Task: estimate the DFT (r2SCAN) result for TaNb2AlB8 in P6/mmm.
Answer: E_f -0.56 eV atom⁻¹

Task: estimate the r²SCAN+U result for CoMn2O4 in P1.
Answer: E_f -1.81 eV atom⁻¹

Q: What does DFT (r2SCAN) give for Ni4PtCu in Cmmm?
A: The E_f is -0.03 eV atom⁻¹.

Task: estimate the DFT (r2SCAN) result for Pd₂AuBi in P4/mmm.
Answer: E_f -0.11 eV atom⁻¹

Task: estimate the r²SCAN+rVV10 result for FrK3Se2 in Pmc21.
Answer: E_f -1.28 eV atom⁻¹

Task: estimate the DFT (r2SCAN) result for La₃Zn₄Ge₂ in C2/m.
Answer: E_f -0.66 eV atom⁻¹

Q: What does r²SCAN+rVV10 give for Ba₆As₂NTe in P2₁/c?
A: The E_f is -1.20 eV atom⁻¹.

Task: estimate the DFT (r2SCAN) result for Hf₄ZnPN₂ in P6̄m2.
Answer: E_f -1.29 eV atom⁻¹

Q: What does r²SCAN+rVV10 give for SrPtBi in Pnma?
A: The E_f is -0.87 eV atom⁻¹.

Task: estimate the DFT (r2SCAN) result for K2CuF8 in C2/m.
Answer: E_f -1.77 eV atom⁻¹

Q: What does r²SCAN+rVV10 give for TaNi2Te2Se in P21/m?
A: The E_f is -0.46 eV atom⁻¹.

Q: What does r²SCAN+U give for Cd₂Cr₂O₇ in P1̄?
A: The E_f is -1.69 eV atom⁻¹.

Task: estimate the DFT (r2SCAN) result for BiCu2O3 in P21/c.
Answer: E_f -0.83 eV atom⁻¹

Task: estimate the DFT (r2SCAN) result for YbAcS₃ in Cmcm.
Answer: E_f -2.31 eV atom⁻¹

Task: estimate the DFT (r2SCAN) result for MnFeNi14 in P4/mmm.
Answer: E_f -0.07 eV atom⁻¹

Task: estimate the DFT (r2SCAN) result for Li₂HfZrO₂N₂ in P4/mmm.
Answer: E_f -2.32 eV atom⁻¹